First-principles data

According to DFT-LDA, MgZnBiSbN4 (space group Pc) (remark: doubtful: it includes the strain energy of another functional's geometry) has an energy of mixing from Mg2BiSbN4 and Zn2BiSbN4 in the Pmn21 structure of 3.992 meV/atom.
At the GGA-PBEsol level, MgZn$_3$Bi$_2$Sb$_2$N$_8$ (space group No. 1) shows an energy of mixing from Mg2BiSbN4 and Zn2BiSbN4 in the Pmn21 structure of 1.489 meV/atom.